Calculated properties

## tetragonal MgWIr2 (P4/mmm, No. 123)
r2SCAN results
occupation n_5d per W atom: 4.9
occupied W 5d band center relative to the Fermi level: -3.40 eV
occupation n_5d per Ir atom: 8.1
occupied Ir 5d band center relative to the Fermi level: -3.08 eV

## ScRuSn (P4/nmm)
r2SCAN results
absorptive part ε2 of the interband dielectric function averaged from 800 to 2500 nm: 16

## tetragonal Ca5RhAu4 (P4/mmm, No. 123)
r2SCAN results
interband ε2 at 3 eV: 5.4
interband ε2 at 5 eV: 4.8

## orthorhombic Rb3SBr (Pnma, No. 62)
r²SCAN+rVV10 shifted to the HSE06 gap results
calculated excess of the optical onset over the energy gap: 0.24 eV
threshold energy for direct absorption of 10 per micrometer: 4.11 eV
absorption coefficient at 589 nm from direct transitions: 0.00 per μm
ideal solar cell efficiency for a 0.5 μm thick absorber with direct absorption only: 5.2 %